Computed values

Formula	Functional	Remark	Result
glassy HfSiScAlOx (Hf:Si:Sc:Al = 62:19:13:6)	r2SCAN+rVV10	a learned potential made the glass	mass density ρm 7.051 g/cm³; Young modulus 135 GPa; average cation CN 5.72; mean bond length ⟨d⟩ 2.024 Å; energy of formation from the elements -3.54 eV per atom
glassy Mg-Si-O-N (cation ratio Mg:Si = 50:50, N/(N+O) = 0.28)	a learned potential	-	ρ_mass 2.792 g/cm³; atomic number density ρ0 83.73 atoms/nm³; average cation coordination 4.399
glassy La-Al-Ba-O-N (cation ratio La:Al:Ba = 61:29:10, N/(N+O) = 0.31)	r2SCAN+rVV10	a learned potential made the glass	mass density ρm 5.559 g/cm³; Young modulus 83.5 GPa; average cation CN 5.51; mean bond length ⟨d⟩ 2.385 Å; energy of formation from the elements -2.79 eV per atom
glassy indium aluminum oxide (In₀.₆₈Al₀.₃₂O₁.₅)	r2SCAN+rVV10	a learned potential made the glass	mass density ρm 5.795 g/cm³; Young modulus 110 GPa; average cation CN 5.22; mean bond length ⟨d⟩ 2.050 Å; energy of formation from the elements -2.23 eV per atom